Relaxed structures from a DFT study of these cases:
- a 2-atom Re cluster on Cu(111)
- a single Re adatom on Cu(111)
- a 3-atom Re cluster on Cu(111)
- a 4-atom Re cluster on Cu(111)
- a 5-atom Re cluster on Cu(111)
- a 6-atom Re cluster on Cu(111)

They can include metastable forms and reference structures, such as a clean host or a free molecule. Learned potentials proposed many of the starting structures, and made any amorphous part.

A slab (Cu64Re4), relaxed in RPBE with the first 32 atoms held:
68
Lattice="10.3891 0 0 5.1946 8.9972 0 0 0 25.4805" pbc="T T F"
Cu 1.299 0.75 2.063
Cu 3.896 0.75 2.063
Cu 6.493 0.75 2.063
Cu 9.091 0.75 2.063
Cu 2.598 2.999 2.063
Cu 5.194 2.999 2.063
Cu 7.792 2.999 2.063
Cu 10.389 2.999 2.063
Cu 3.896 5.249 2.063
Cu 6.493 5.249 2.063
Cu 9.091 5.249 2.063
Cu 11.688 5.249 2.063
Cu 5.194 7.498 2.063
Cu 7.792 7.498 2.063
Cu 10.389 7.498 2.063
Cu 12.987 7.498 2.063
Cu 2.598 1.5 4.184
Cu 5.194 1.5 4.184
Cu 7.792 1.5 4.184
Cu 10.389 1.5 4.184
Cu 3.896 3.749 4.184
Cu 6.493 3.749 4.184
Cu 9.091 3.749 4.184
Cu 11.688 3.749 4.184
Cu 5.194 5.998 4.184
Cu 7.792 5.998 4.184
Cu 10.389 5.998 4.184
Cu 12.987 5.998 4.184
Cu 6.493 8.248 4.184
Cu 9.091 8.248 4.184
Cu 11.688 8.248 4.184
Cu 14.286 8.248 4.184
Cu 5.194 4.484 6.222
Cu 7.822 4.487 6.245
Cu 12.956 4.488 6.246
Cu 6.487 6.77 6.247
Cu 14.29 6.771 6.247
Cu 2.596 0.002 6.289
Cu 5.194 0.003 6.298
Cu 7.793 0.002 6.289
Cu 10.389 0.019 6.28
Cu 1.301 2.254 6.293
Cu 3.891 2.252 6.291
Cu 6.498 2.252 6.291
Cu 9.088 2.254 6.293
Cu 10.389 4.516 6.314
Cu 9.078 6.749 6.312
Cu 11.7 6.749 6.312
Cu 3.845 5.251 8.199
Cu 6.545 5.25 8.199
Cu 3.89 0.734 8.395
Cu 6.498 0.734 8.395
Cu 1.301 0.773 8.39
Cu 9.087 0.773 8.39
Cu 5.194 2.945 8.395
Cu 10.39 3.007 8.398
Cu 10.387 7.495 8.398
Cu 5.194 7.559 8.386
Cu 2.596 2.983 8.459
Cu 7.793 2.983 8.458
Cu 9.096 5.249 8.461
Cu 11.683 5.25 8.462
Cu 7.784 7.525 8.463
Cu 12.992 7.526 8.462
Re 4.018 4.091 10.472
Re 6.372 4.088 10.471
Re 4.016 6.415 10.472
Re 6.368 6.413 10.473

A slab (Cu64Re4), relaxed in PBEsol with the first 32 atoms held:
68
Lattice="10.08 0 0 5.04 8.7295 0 0 0 24.7222" pbc="T T F"
Cu 1.26 0.728 2.002
Cu 3.78 0.728 2.002
Cu 6.3 0.728 2.002
Cu 8.82 0.728 2.002
Cu 2.52 2.91 2.002
Cu 5.04 2.91 2.002
Cu 7.56 2.91 2.002
Cu 10.08 2.91 2.002
Cu 3.78 5.093 2.002
Cu 6.3 5.093 2.002
Cu 8.82 5.093 2.002
Cu 11.34 5.093 2.002
Cu 5.04 7.275 2.002
Cu 7.56 7.275 2.002
Cu 10.08 7.275 2.002
Cu 12.6 7.275 2.002
Cu 2.52 1.455 4.06
Cu 5.04 1.455 4.06
Cu 7.56 1.455 4.06
Cu 10.08 1.455 4.06
Cu 3.78 3.637 4.06
Cu 6.3 3.637 4.06
Cu 8.82 3.637 4.06
Cu 11.34 3.637 4.06
Cu 5.04 5.819 4.06
Cu 7.56 5.819 4.06
Cu 10.08 5.819 4.06
Cu 12.6 5.819 4.06
Cu 6.3 8.002 4.06
Cu 8.82 8.002 4.06
Cu 11.34 8.002 4.06
Cu 13.861 8.002 4.06
Cu 5.041 4.346 6.036
Cu 2.52 0.004 6.108
Cu 5.04 0.004 6.119
Cu 7.56 0.005 6.108
Cu 10.08 0.021 6.099
Cu 3.772 2.182 6.106
Cu 6.308 2.183 6.106
Cu 8.822 2.186 6.11
Cu 11.338 2.186 6.109
Cu 7.593 4.354 6.068
Cu 10.081 4.383 6.139
Cu 12.567 4.354 6.068
Cu 8.811 6.548 6.13
Cu 11.349 6.548 6.13
Cu 6.297 6.571 6.064
Cu 13.863 6.572 6.064
Cu 3.743 5.096 7.955
Cu 6.34 5.096 7.956
Cu 5.039 2.859 8.138
Cu 5.04 7.335 8.133
Cu 1.262 0.746 8.154
Cu 3.776 0.719 8.161
Cu 6.304 0.72 8.161
Cu 8.818 0.747 8.155
Cu 2.506 2.889 8.196
Cu 7.573 2.89 8.199
Cu 10.081 2.918 8.155
Cu 8.819 5.095 8.23
Cu 11.343 5.095 8.232
Cu 7.565 7.308 8.204
Cu 10.08 7.273 8.16
Cu 12.595 7.309 8.203
Re 3.864 3.945 10.165
Re 6.205 3.946 10.167
Re 3.868 6.242 10.167
Re 6.207 6.243 10.168

A slab (Cu64Re4, net moment 0.3 μB), relaxed in RPBE with the first 32 atoms held:
68
Lattice="10.3891 0 0 5.1946 8.9972 0 0 0 25.4805" pbc="T T F"
Cu 1.299 0.75 2.063
Cu 3.896 0.75 2.063
Cu 6.493 0.75 2.063
Cu 9.091 0.75 2.063
Cu 2.598 2.999 2.063
Cu 5.194 2.999 2.063
Cu 7.792 2.999 2.063
Cu 10.389 2.999 2.063
Cu 3.896 5.249 2.063
Cu 6.493 5.249 2.063
Cu 9.091 5.249 2.063
Cu 11.688 5.249 2.063
Cu 5.194 7.498 2.063
Cu 7.792 7.498 2.063
Cu 10.389 7.498 2.063
Cu 12.987 7.498 2.063
Cu 2.598 1.5 4.184
Cu 5.194 1.5 4.184
Cu 7.792 1.5 4.184
Cu 10.389 1.5 4.184
Cu 3.896 3.749 4.184
Cu 6.493 3.749 4.184
Cu 9.091 3.749 4.184
Cu 11.688 3.749 4.184
Cu 5.194 5.998 4.184
Cu 7.792 5.998 4.184
Cu 10.389 5.998 4.184
Cu 12.987 5.998 4.184
Cu 6.493 8.248 4.184
Cu 9.091 8.248 4.184
Cu 11.688 8.248 4.184
Cu 14.286 8.248 4.184
Cu 2.564 0.003 6.245
Cu 6.495 2.278 6.236
Cu 7.804 4.539 6.243
Cu 3.922 6.72 6.237
Cu 10.364 8.989 6.245
Cu 13.008 8.987 6.238
Cu 10.368 0 6.311
Cu 9.1 2.227 6.279
Cu 3.914 2.267 6.287
Cu 11.69 2.256 6.291
Cu 5.208 4.474 6.327
Cu 10.389 4.508 6.298
Cu 12.986 4.509 6.297
Cu 6.495 6.749 6.298
Cu 9.104 6.777 6.317
Cu 11.662 6.763 6.287
Cu 6.514 0.769 8.174
Cu 3.752 0.755 8.304
Cu 7.878 3.11 8.262
Cu 13.07 7.418 8.272
Cu 1.232 0.758 8.382
Cu 2.586 3.012 8.391
Cu 10.396 3.017 8.395
Cu 3.924 5.219 8.394
Cu 6.513 5.234 8.42
Cu 9.118 5.311 8.396
Cu 11.693 5.289 8.416
Cu 5.194 7.49 8.396
Cu 7.769 7.515 8.393
Cu 9.031 0.761 8.592
Cu 5.195 2.956 8.616
Cu 10.39 7.577 8.633
Re 5.199 0.791 10.355
Re 7.12 2.162 10.474
Re 12.322 8.426 10.467
Re 7.32 0.795 12.303

A slab (Cu64Re4), relaxed in PBEsol with the first 32 atoms held:
68
Lattice="10.08 0 0 5.04 8.7295 0 0 0 24.7222" pbc="T T F"
Cu 1.26 0.728 2.002
Cu 3.78 0.728 2.002
Cu 6.3 0.728 2.002
Cu 8.82 0.728 2.002
Cu 2.52 2.91 2.002
Cu 5.04 2.91 2.002
Cu 7.56 2.91 2.002
Cu 10.08 2.91 2.002
Cu 3.78 5.093 2.002
Cu 6.3 5.093 2.002
Cu 8.82 5.093 2.002
Cu 11.34 5.093 2.002
Cu 5.04 7.275 2.002
Cu 7.56 7.275 2.002
Cu 10.08 7.275 2.002
Cu 12.6 7.275 2.002
Cu 2.52 1.455 4.06
Cu 5.04 1.455 4.06
Cu 7.56 1.455 4.06
Cu 10.08 1.455 4.06
Cu 3.78 3.637 4.06
Cu 6.3 3.637 4.06
Cu 8.82 3.637 4.06
Cu 11.34 3.637 4.06
Cu 5.04 5.819 4.06
Cu 7.56 5.819 4.06
Cu 10.08 5.819 4.06
Cu 12.6 5.819 4.06
Cu 6.3 8.002 4.06
Cu 8.82 8.002 4.06
Cu 11.34 8.002 4.06
Cu 13.861 8.002 4.06
Cu 2.485 0.001 6.065
Cu 10.062 -0.001 6.132
Cu 1.264 2.189 6.113
Cu 3.796 2.201 6.105
Cu 6.3 2.21 6.054
Cu 8.835 2.159 6.094
Cu 5.053 4.344 6.145
Cu 7.571 4.408 6.058
Cu 10.078 4.37 6.119
Cu 12.6 4.375 6.118
Cu 3.81 6.518 6.053
Cu 6.301 6.55 6.119
Cu 8.829 6.572 6.135
Cu 11.311 6.556 6.101
Cu 10.054 8.719 6.064
Cu 12.622 8.721 6.059
Cu 6.31 0.744 7.94
Cu 7.643 3.021 8.003
Cu 12.678 7.189 8.012
Cu 1.199 0.734 8.15
Cu 3.643 0.734 8.057
Cu 2.511 2.921 8.157
Cu 10.085 2.923 8.161
Cu 3.807 5.064 8.158
Cu 6.32 5.085 8.177
Cu 8.845 5.15 8.161
Cu 11.344 5.123 8.176
Cu 5.037 7.268 8.161
Cu 7.54 7.293 8.157
Cu 8.764 0.737 8.326
Cu 5.045 2.877 8.331
Cu 10.084 7.34 8.344
Re 5.029 0.766 10.08
Re 6.939 2.118 10.166
Re 11.979 8.139 10.16
Re 7.158 0.762 11.969

A slab (Cu64Re5, net moment 2.8 μB), relaxed in r2SCAN+rVV10 with the first 32 atoms held:
69
Lattice="10.0709 0 0 5.0354 8.7217 0 0 0 24.7" pbc="T T F"
Cu 1.259 0.727 2
Cu 3.777 0.727 2
Cu 6.294 0.727 2
Cu 8.812 0.727 2
Cu 2.518 2.907 2
Cu 5.035 2.907 2
Cu 7.553 2.907 2
Cu 10.071 2.907 2
Cu 3.777 5.088 2
Cu 6.294 5.088 2
Cu 8.812 5.088 2
Cu 11.33 5.088 2
Cu 5.035 7.268 2
Cu 7.553 7.268 2
Cu 10.071 7.268 2
Cu 12.589 7.268 2
Cu 2.518 1.454 4.056
Cu 5.035 1.454 4.056
Cu 7.553 1.454 4.056
Cu 10.071 1.454 4.056
Cu 3.777 3.634 4.056
Cu 6.294 3.634 4.056
Cu 8.812 3.634 4.056
Cu 11.33 3.634 4.056
Cu 5.035 5.814 4.056
Cu 7.553 5.814 4.056
Cu 10.071 5.814 4.056
Cu 12.589 5.814 4.056
Cu 6.294 7.995 4.056
Cu 8.812 7.995 4.056
Cu 11.33 7.995 4.056
Cu 13.848 7.995 4.056
Cu 0.006 0.004 6.146
Cu 2.515 0.012 6.089
Cu 5.034 0.011 6.088
Cu 1.268 2.172 6.089
Cu 3.78 2.182 6.085
Cu 6.287 2.174 6.101
Cu 8.803 2.175 6.083
Cu 7.533 4.349 6.067
Cu 2.526 4.354 6.087
Cu 5.027 4.357 6.101
Cu 10.077 4.356 6.065
Cu 6.285 6.537 6.082
Cu 8.81 6.549 6.065
Cu 11.328 6.54 6.087
Cu 13.841 6.539 6.124
Cu 12.583 8.717 6.124
Cu 8.762 5.059 8.024
Cu 10.079 2.824 8.076
Cu 5.041 2.91 8.138
Cu 11.396 5.091 8.114
Cu 7.484 7.316 8.076
Cu 10.107 7.323 8.114
Cu 1.282 0.74 8.229
Cu 6.288 0.738 8.173
Cu 8.794 0.719 8.18
Cu 3.783 0.763 8.157
Cu 2.553 2.894 8.157
Cu 7.53 2.875 8.164
Cu 3.784 5.076 8.174
Cu 6.255 5.083 8.163
Cu 5.019 7.257 8.178
Cu 12.59 7.269 8.181
Re 10.001 5.773 10.097
Re 8.947 3.562 10.229
Re 11.21 3.597 10.225
Re 7.559 5.964 10.227
Re 8.719 7.908 10.225

A slab (Cu64Re5), relaxed in r2SCAN+rVV10 with the first 32 atoms held:
69
Lattice="10.0709 0 0 5.0354 8.7217 0 0 0 24.7" pbc="T T F"
Cu 1.259 0.727 2
Cu 3.777 0.727 2
Cu 6.294 0.727 2
Cu 8.812 0.727 2
Cu 2.518 2.907 2
Cu 5.035 2.907 2
Cu 7.553 2.907 2
Cu 10.071 2.907 2
Cu 3.777 5.088 2
Cu 6.294 5.088 2
Cu 8.812 5.088 2
Cu 11.33 5.088 2
Cu 5.035 7.268 2
Cu 7.553 7.268 2
Cu 10.071 7.268 2
Cu 12.589 7.268 2
Cu 2.518 1.454 4.056
Cu 5.035 1.454 4.056
Cu 7.553 1.454 4.056
Cu 10.071 1.454 4.056
Cu 3.777 3.634 4.056
Cu 6.294 3.634 4.056
Cu 8.812 3.634 4.056
Cu 11.33 3.634 4.056
Cu 5.035 5.814 4.056
Cu 7.553 5.814 4.056
Cu 10.071 5.814 4.056
Cu 12.589 5.814 4.056
Cu 6.294 7.995 4.056
Cu 8.812 7.995 4.056
Cu 11.33 7.995 4.056
Cu 13.848 7.995 4.056
Cu 2.54 4.346 6.046
Cu 3.799 6.528 6.048
Cu 11.316 6.551 6.037
Cu 5.04 0.014 6.095
Cu 7.56 0.042 6.051
Cu 3.778 2.178 6.106
Cu 6.296 2.188 6.109
Cu 11.327 2.184 6.127
Cu 5.056 4.348 6.098
Cu 10.04 4.336 6.052
Cu 7.546 4.355 6.107
Cu 6.296 6.541 6.107
Cu 8.802 6.531 6.092
Cu 7.563 8.716 6.122
Cu 15.101 8.721 6.128
Cu 8.83 2.172 6.158
Cu 11.306 5.043 7.938
Cu 12.62 7.322 7.939
Cu 3.828 5.052 8.106
Cu 10.027 7.29 8.102
Cu 1.255 0.728 8.159
Cu 3.786 0.729 8.184
Cu 6.288 0.765 8.178
Cu 2.539 2.864 8.179
Cu 5.038 2.897 8.179
Cu 7.557 2.905 8.164
Cu 6.301 5.089 8.18
Cu 8.772 5.072 8.171
Cu 5.079 7.269 8.184
Cu 7.553 7.257 8.184
Cu 8.807 0.716 8.27
Cu 10.083 2.924 8.276
Re 12.392 4.522 10.165
Re 10.301 5.724 10.161
Re 13.593 6.604 10.161
Re 11.511 7.811 10.162
Re 11.934 6.168 11.92

A slab (Cu64Re5, net moment 1.6 μB), relaxed in RPBE with the first 32 atoms held:
69
Lattice="10.3891 0 0 5.1946 8.9972 0 0 0 25.4805" pbc="T T F"
Cu 1.299 0.75 2.063
Cu 3.896 0.75 2.063
Cu 6.493 0.75 2.063
Cu 9.091 0.75 2.063
Cu 2.598 2.999 2.063
Cu 5.194 2.999 2.063
Cu 7.792 2.999 2.063
Cu 10.389 2.999 2.063
Cu 3.896 5.249 2.063
Cu 6.493 5.249 2.063
Cu 9.091 5.249 2.063
Cu 11.688 5.249 2.063
Cu 5.194 7.498 2.063
Cu 7.792 7.498 2.063
Cu 10.389 7.498 2.063
Cu 12.987 7.498 2.063
Cu 2.598 1.5 4.184
Cu 5.194 1.5 4.184
Cu 7.792 1.5 4.184
Cu 10.389 1.5 4.184
Cu 3.896 3.749 4.184
Cu 6.493 3.749 4.184
Cu 9.091 3.749 4.184
Cu 11.688 3.749 4.184
Cu 5.194 5.998 4.184
Cu 7.792 5.998 4.184
Cu 10.389 5.998 4.184
Cu 12.987 5.998 4.184
Cu 6.493 8.248 4.184
Cu 9.091 8.248 4.184
Cu 11.688 8.248 4.184
Cu 14.286 8.248 4.184
Cu 7.769 4.486 6.247
Cu 0.004 0.002 6.324
Cu 2.598 0.01 6.279
Cu 5.19 0.009 6.28
Cu 7.787 -0.001 6.303
Cu 1.307 2.245 6.28
Cu 3.892 2.247 6.292
Cu 6.485 2.246 6.285
Cu 9.091 2.251 6.278
Cu 2.603 4.49 6.281
Cu 5.188 4.494 6.286
Cu 10.398 4.496 6.255
Cu 3.893 6.744 6.303
Cu 6.495 6.747 6.278
Cu 11.683 6.745 6.28
Cu 9.093 6.757 6.255
Cu 10.412 2.924 8.347
Cu 9.02 5.208 8.258
Cu 7.739 7.555 8.347
Cu 9.08 0.748 8.421
Cu 1.321 0.762 8.446
Cu 3.901 0.772 8.444
Cu 6.492 0.768 8.41
Cu 2.619 2.992 8.444
Cu 5.195 2.999 8.391
Cu 7.769 2.961 8.417
Cu 3.911 5.239 8.412
Cu 6.449 5.248 8.418
Cu 11.769 5.261 8.387
Cu 5.188 7.489 8.422
Cu 13.004 7.508 8.409
Cu 10.441 7.561 8.387
Re 10.275 5.933 10.362
Re 9.216 3.697 10.516
Re 7.809 6.136 10.517
Re 11.492 3.759 10.553
Re 9.002 8.075 10.553

A slab (Cu64Re5, net moment 1.3 μB), relaxed in PBEsol with the first 32 atoms held:
69
Lattice="10.08 0 0 5.04 8.7295 0 0 0 24.7222" pbc="T T F"
Cu 1.26 0.728 2.002
Cu 3.78 0.728 2.002
Cu 6.3 0.728 2.002
Cu 8.82 0.728 2.002
Cu 2.52 2.91 2.002
Cu 5.04 2.91 2.002
Cu 7.56 2.91 2.002
Cu 10.08 2.91 2.002
Cu 3.78 5.093 2.002
Cu 6.3 5.093 2.002
Cu 8.82 5.093 2.002
Cu 11.34 5.093 2.002
Cu 5.04 7.275 2.002
Cu 7.56 7.275 2.002
Cu 10.08 7.275 2.002
Cu 12.6 7.275 2.002
Cu 2.52 1.455 4.06
Cu 5.04 1.455 4.06
Cu 7.56 1.455 4.06
Cu 10.08 1.455 4.06
Cu 3.78 3.637 4.06
Cu 6.3 3.637 4.06
Cu 8.82 3.637 4.06
Cu 11.34 3.637 4.06
Cu 5.04 5.819 4.06
Cu 7.56 5.819 4.06
Cu 10.08 5.819 4.06
Cu 12.6 5.819 4.06
Cu 6.3 8.002 4.06
Cu 8.82 8.002 4.06
Cu 11.34 8.002 4.06
Cu 13.861 8.002 4.06
Cu 2.518 0.014 6.095
Cu 5.037 0.01 6.098
Cu 1.271 2.174 6.096
Cu 3.78 2.183 6.099
Cu 6.289 2.175 6.102
Cu 8.814 2.178 6.091
Cu 2.527 4.357 6.099
Cu 5.029 4.359 6.103
Cu 7.537 4.351 6.07
Cu 10.087 4.363 6.073
Cu 6.293 6.544 6.091
Cu 11.339 6.546 6.097
Cu 13.855 6.545 6.129
Cu 8.822 6.554 6.073
Cu 12.596 8.726 6.128
Cu 0.006 0.003 6.151
Cu 8.753 5.055 8.031
Cu 10.096 2.838 8.081
Cu 5.042 2.91 8.149
Cu 11.415 5.103 8.137
Cu 7.506 7.326 8.079
Cu 10.126 7.335 8.136
Cu 1.286 0.743 8.24
Cu 6.299 0.739 8.179
Cu 8.811 0.726 8.192
Cu 3.787 0.763 8.179
Cu 2.553 2.899 8.182
Cu 7.526 2.869 8.162
Cu 3.79 5.085 8.179
Cu 6.248 5.084 8.164
Cu 5.035 7.267 8.193
Cu 12.613 7.282 8.182
Re 9.982 5.766 10.09
Re 8.932 3.551 10.213
Re 11.188 3.598 10.233
Re 7.539 5.969 10.214
Re 8.71 7.898 10.231

A slab (Cu64Re5), relaxed in RPBE with the first 32 atoms held:
69
Lattice="10.3891 0 0 5.1946 8.9972 0 0 0 25.4805" pbc="T T F"
Cu 1.299 0.75 2.063
Cu 3.896 0.75 2.063
Cu 6.493 0.75 2.063
Cu 9.091 0.75 2.063
Cu 2.598 2.999 2.063
Cu 5.194 2.999 2.063
Cu 7.792 2.999 2.063
Cu 10.389 2.999 2.063
Cu 3.896 5.249 2.063
Cu 6.493 5.249 2.063
Cu 9.091 5.249 2.063
Cu 11.688 5.249 2.063
Cu 5.194 7.498 2.063
Cu 7.792 7.498 2.063
Cu 10.389 7.498 2.063
Cu 12.987 7.498 2.063
Cu 2.598 1.5 4.184
Cu 5.194 1.5 4.184
Cu 7.792 1.5 4.184
Cu 10.389 1.5 4.184
Cu 3.896 3.749 4.184
Cu 6.493 3.749 4.184
Cu 9.091 3.749 4.184
Cu 11.688 3.749 4.184
Cu 5.194 5.998 4.184
Cu 7.792 5.998 4.184
Cu 10.389 5.998 4.184
Cu 12.987 5.998 4.184
Cu 6.493 8.248 4.184
Cu 9.091 8.248 4.184
Cu 11.688 8.248 4.184
Cu 14.286 8.248 4.184
Cu 7.798 0.041 6.235
Cu 2.623 4.487 6.234
Cu 10.358 4.475 6.236
Cu 3.918 6.731 6.235
Cu 11.674 6.758 6.226
Cu 5.201 0.011 6.283
Cu 3.895 2.249 6.292
Cu 9.115 2.237 6.343
Cu 6.497 2.252 6.296
Cu 11.689 2.258 6.318
Cu 5.215 4.486 6.283
Cu 7.79 4.494 6.294
Cu 6.492 6.749 6.293
Cu 9.083 6.737 6.281
Cu 7.802 8.992 6.304
Cu 15.577 8.991 6.318
Cu 11.661 5.191 8.18
Cu 13.026 7.558 8.184
Cu 1.297 0.751 8.397
Cu 3.908 0.752 8.421
Cu 6.489 0.78 8.448
Cu 5.203 2.986 8.415
Cu 7.801 2.994 8.402
Cu 3.958 5.21 8.375
Cu 6.506 5.247 8.416
Cu 9.058 5.236 8.443
Cu 7.793 7.486 8.42
Cu 10.345 7.52 8.365
Cu 9.088 0.736 8.526
Cu 2.626 2.96 8.451
Cu 10.406 3.017 8.536
Cu 5.238 7.492 8.459
Re 10.672 5.923 10.444
Re 11.883 8.018 10.447
Re 12.778 4.711 10.451
Re 13.983 6.802 10.453
Re 12.313 6.366 12.238

A slab (Cu64Re5), relaxed in PBEsol with the first 32 atoms held:
69
Lattice="10.08 0 0 5.04 8.7295 0 0 0 24.7222" pbc="T T F"
Cu 1.26 0.728 2.002
Cu 3.78 0.728 2.002
Cu 6.3 0.728 2.002
Cu 8.82 0.728 2.002
Cu 2.52 2.91 2.002
Cu 5.04 2.91 2.002
Cu 7.56 2.91 2.002
Cu 10.08 2.91 2.002
Cu 3.78 5.093 2.002
Cu 6.3 5.093 2.002
Cu 8.82 5.093 2.002
Cu 11.34 5.093 2.002
Cu 5.04 7.275 2.002
Cu 7.56 7.275 2.002
Cu 10.08 7.275 2.002
Cu 12.6 7.275 2.002
Cu 2.52 1.455 4.06
Cu 5.04 1.455 4.06
Cu 7.56 1.455 4.06
Cu 10.08 1.455 4.06
Cu 3.78 3.637 4.06
Cu 6.3 3.637 4.06
Cu 8.82 3.637 4.06
Cu 11.34 3.637 4.06
Cu 5.04 5.819 4.06
Cu 7.56 5.819 4.06
Cu 10.08 5.819 4.06
Cu 12.6 5.819 4.06
Cu 6.3 8.002 4.06
Cu 8.82 8.002 4.06
Cu 11.34 8.002 4.06
Cu 13.861 8.002 4.06
Cu 11.323 6.559 6.045
Cu 5.044 0.015 6.098
Cu 7.567 0.04 6.059
Cu 3.781 2.18 6.109
Cu 6.303 2.189 6.112
Cu 11.338 2.187 6.131
Cu 10.05 4.34 6.06
Cu 2.542 4.352 6.054
Cu 5.061 4.352 6.1
Cu 7.554 4.359 6.11
Cu 3.802 6.533 6.055
Cu 6.301 6.547 6.11
Cu 8.808 6.537 6.096
Cu 7.569 8.724 6.123
Cu 15.115 8.728 6.132
Cu 8.84 2.172 6.162
Cu 11.32 5.048 7.949
Cu 12.633 7.322 7.951
Cu 3.839 5.055 8.119
Cu 10.035 7.297 8.112
Cu 1.258 0.728 8.159
Cu 3.792 0.728 8.186
Cu 6.297 0.764 8.183
Cu 2.544 2.865 8.185
Cu 5.045 2.898 8.179
Cu 7.566 2.906 8.164
Cu 6.309 5.092 8.18
Cu 8.783 5.075 8.178
Cu 5.086 7.274 8.192
Cu 7.562 7.263 8.185
Cu 8.816 0.712 8.277
Cu 10.096 2.928 8.285
Re 12.407 4.527 10.157
Re 10.314 5.732 10.156
Re 13.607 6.611 10.16
Re 11.522 7.82 10.155
Re 11.947 6.174 11.905

A slab (Cu64Re6, net moment 4 μB), relaxed in r2SCAN+rVV10 with the first 32 atoms held:
70
Lattice="10.0709 0 0 5.0354 8.7217 0 0 0 24.7" pbc="T T F"
Cu 1.259 0.727 2
Cu 3.777 0.727 2
Cu 6.294 0.727 2
Cu 8.812 0.727 2
Cu 2.518 2.907 2
Cu 5.035 2.907 2
Cu 7.553 2.907 2
Cu 10.071 2.907 2
Cu 3.777 5.088 2
Cu 6.294 5.088 2
Cu 8.812 5.088 2
Cu 11.33 5.088 2
Cu 5.035 7.268 2
Cu 7.553 7.268 2
Cu 10.071 7.268 2
Cu 12.589 7.268 2
Cu 2.518 1.454 4.056
Cu 5.035 1.454 4.056
Cu 7.553 1.454 4.056
Cu 10.071 1.454 4.056
Cu 3.777 3.634 4.056
Cu 6.294 3.634 4.056
Cu 8.812 3.634 4.056
Cu 11.33 3.634 4.056
Cu 5.035 5.814 4.056
Cu 7.553 5.814 4.056
Cu 10.071 5.814 4.056
Cu 12.589 5.814 4.056
Cu 6.294 7.995 4.056
Cu 8.812 7.995 4.056
Cu 11.33 7.995 4.056
Cu 13.848 7.995 4.056
Cu 8.807 2.175 6.04
Cu 0.013 0.007 6.103
Cu 1.293 2.167 6.064
Cu 3.781 2.17 6.09
Cu 6.283 2.168 6.074
Cu 2.526 4.367 6.123
Cu 5.029 4.361 6.103
Cu 7.544 4.384 6.061
Cu 10.075 4.369 6.07
Cu 11.332 6.523 6.145
Cu 6.287 6.566 6.117
Cu 8.806 6.554 6.104
Cu 7.559 8.71 6.119
Cu 10.069 8.716 6.106
Cu 12.566 8.695 6.073
Cu 3.802 6.552 6.178
Cu 8.744 0.661 8.043
Cu 7.546 2.941 8.021
Cu 10.107 2.874 7.988
Cu 5.01 2.897 8.148
Cu 8.865 5.124 8.106
Cu 6.239 5.152 8.111
Cu 1.325 0.727 8.186
Cu 3.795 0.717 8.159
Cu 6.259 0.717 8.182
Cu 2.586 2.914 8.16
Cu 11.351 5.047 8.236
Cu 3.789 5.092 8.239
Cu 12.573 7.241 8.213
Cu 10.081 7.274 8.169
Cu 7.571 7.261 8.251
Cu 5.067 7.352 8.328
Re 7.606 1.607 10.177
Re 9.014 3.526 10.18
Re 6.17 3.682 10.234
Re 9.932 0.755 10.268
Re 11.22 2.635 10.254
Re 7.58 5.468 10.281

A slab (Cu64Re6, net moment 4 μB), relaxed in r2SCAN+rVV10 with the first 32 atoms held:
70
Lattice="10.0709 0 0 5.0354 8.7217 0 0 0 24.7" pbc="T T F"
Cu 1.259 0.727 2
Cu 3.777 0.727 2
Cu 6.294 0.727 2
Cu 8.812 0.727 2
Cu 2.518 2.907 2
Cu 5.035 2.907 2
Cu 7.553 2.907 2
Cu 10.071 2.907 2
Cu 3.777 5.088 2
Cu 6.294 5.088 2
Cu 8.812 5.088 2
Cu 11.33 5.088 2
Cu 5.035 7.268 2
Cu 7.553 7.268 2
Cu 10.071 7.268 2
Cu 12.589 7.268 2
Cu 2.518 1.454 4.056
Cu 5.035 1.454 4.056
Cu 7.553 1.454 4.056
Cu 10.071 1.454 4.056
Cu 3.777 3.634 4.056
Cu 6.294 3.634 4.056
Cu 8.812 3.634 4.056
Cu 11.33 3.634 4.056
Cu 5.035 5.814 4.056
Cu 7.553 5.814 4.056
Cu 10.071 5.814 4.056
Cu 12.589 5.814 4.056
Cu 6.294 7.995 4.056
Cu 8.812 7.995 4.056
Cu 11.33 7.995 4.056
Cu 13.848 7.995 4.056
Cu 2.528 0.012 6.048
Cu 5.045 0.002 6.101
Cu 7.544 0.003 6.141
Cu 3.777 2.2 6.107
Cu 6.301 2.175 6.133
Cu 8.819 2.184 6.114
Cu 11.33 2.209 6.066
Cu 5.043 4.37 6.117
Cu 7.567 4.357 6.096
Cu 10.084 4.376 6.092
Cu 12.588 4.362 6.146
Cu 6.31 6.532 6.054
Cu 8.844 6.537 6.07
Cu 11.363 6.549 6.125
Cu 13.826 6.53 6.089
Cu 15.082 8.713 6.055
Cu 1.238 0.746 7.985
Cu 5.031 7.176 8.033
Cu 7.594 7.273 8.023
Cu 3.784 0.78 8.117
Cu 10.154 7.248 8.129
Cu 8.794 0.768 8.185
Cu 2.491 2.909 8.222
Cu 5.043 2.92 8.165
Cu 7.554 2.906 8.17
Cu 10.07 2.968 8.157
Cu 6.322 5.049 8.176
Cu 3.77 5.067 8.201
Cu 8.831 5.06 8.151
Cu 11.342 5.104 8.223
Cu 6.279 0.726 8.265
Cu 12.654 7.321 8.317
Re 2.296 0.1 10.184
Re 8.905 6.449 10.245
Re 6.388 6.636 10.179
Re 10.475 1.55 10.253
Re 14.546 8.207 10.263
Re 9.731 8.566 10.304
